Calculated properties

monoclinic Hf1 Mo1 N6 Zr4 (Pm), -1.2% uniaxial strain along [001] by PBEsol+DMFT → largest lasting moment of a d shell in the paramagnet 0.124 μB, largest instantaneous moment of a d shell 1.631 μB, mass enhancement of the quasiparticles 1.058
Al4CO4 (Cmc21) by r2SCANh → onset of strong absorption (10 per μm) 5.975 eV, reflectance at 589 nm 7.628 %, refractive index at 589 nm 1.763, extinction coefficient at 589 nm 0.000, refractive index at 193 nm 2.165, extinction coefficient at 193 nm 0.181 [measured: Al4CO4 (orthorhombic): refractive index 1.985 (at 589 nm, least principal value)]
orthorhombic Ga4 Sb2 Sn1 Te1 (Fmm2), +1.6% biaxial strain in the (001) plane by DFT-PBEsol → theoretical band gap 0.00 eV
Hf2N2O (C2/m) by DFT-HSE06 → theoretical band gap 3.12 eV
monoclinic Be1 Cd1 Hg4 Te8 Zn2 (Cm), at 2 GPa by r2SCAN0 → theoretical band gap 1.70 eV
cubic Ru1 W1 (Pm-3m), on the lattice of TiRu by DFT-r2SCAN → density of states within about 0.2 eV of the Fermi level 1.082 states/eV per atom, mean Fermi velocity 5.122 10⁵ m/s, spin polarisation near the Fermi level 28.78 %, elastic constant C11 236.6 GPa, elastic constant C12 417.8 GPa, elastic constant C44 131.7 GPa
trigonal As1 Mn2 Rh3 (P-3m1) by vdW-DF-C09 → volume 13.8 Å³/atom
WC (I41/amd) by MACE-MPA-0 (machine-learned potential) → formation energy 0.29 eV/atom [measured: WC (P-6m2): formation enthalpy -8.9 kcal/mol (298 K)]
2H delafossite copper(I) aluminate, +1.5% biaxial strain in the (10-10) plane, other dimensions held by HSEsol → theoretical band gap 3.25 eV
monoclinic CH3Cl (P21/c) by SOGGA11 → electron effective mass 2.02 m_e
monoclinic Cr1 O12 W3 (Cm) by DFT-PBEsol → theoretical band gap 1.17 eV
tetragonal Co2 Ga1 Hf1 (P4/mmm) by DFT-r2SCAN → density of states within about 0.4 eV of the Fermi level 0.692 states/eV per atom